DFT results

| formula | space group | case | theory | remark | result | experiment |
|---|---|---|---|---|---|---|
| Ag4Sn2Se5 | R-3m | - | DFT-PBEsol | - | heat of formation -0.1 eV/atom | - |
| Al3La2MgPt2 | Cm | - | DFT-r2SCAN | - | N(E) within ~0.2 eV of EF 0.697 states/eV per atom | - |
| BFN | Fm-3m | - | MVS | not the ground state | max. atomic spin moment ms 4.144 μ_B | - |
| B8 aluminium phosphide | - | N dopant on a P site (NP), 1-in-24 replacement | DFT-PBEsol | doubtful | N(E) within ~0.4 eV of EF 0.207 states/eV per atom | - |
| In5AlP3As3 | P1 | - | DFT-r2SCAN | - | lattice parameter a 4.186 Å; b-axis lattice constant 6.867 Å; lattice parameter c 11.08 Å | - |
| TaIrO4 | C2/m | (100) surface, 11.9 Å film | DFT-HSE06 | - | computed smallest direct gap 2.654 eV | - |
| S5Sn4 | I4/m | neutral Sn vacancy (VSn), in the sulfur-rich limit, using a cell of 36 atoms | DFT-r2SCAN | - | energy of formation -0.4 eV | - |
| scandium(III) selenide | R-3m | nanosheet, number of layers: 2 | HSE06+D3 | - | computed smallest direct gap 2.916 eV | bulk Sc2Se3 (Fddd): band gap = 2.13 eV |